Simulation summary

## Ba2Pt3HgSn4 (space group P-4m2)
AM05 results
enthalpy of formation: -0.7 eV atom⁻¹